## 4H-silicon carbide, La_C, 4H polytype, La on the hexagonal C site and relaxed off it, q = +2, 1 unpaired electron, carrier scattering excluded, 1e20 defects/cm³, averaged over directions
HSE06 (partly with r2SCAN force constants) + T-matrix and Boltzmann transport results
remark: the same calculation in r2SCAN missed its lab check on dopants that give free carriers; the defect's scattering is probably a little low; leaves out scattering by the defect's spin or reorientation; from a small supercell, whose images affect the defect strongly
relative decrease in lattice thermal conductivity κ_L at 300 K: 75 %
defect contribution to the thermal resistivity at 300 K: 6.3 m K/kW

## N₂O* → N₂* + O* on Mo(110) precovered with 4.5 N(CH₃)₂/nm², A = 1.12 nm²
rev-vdW-DF2 results
remark: not checked against measurements; an adsorbed state may be short-lived; it may split as it lands
ΔE of reaction with adsorbates at infinite separation: -3.40 eV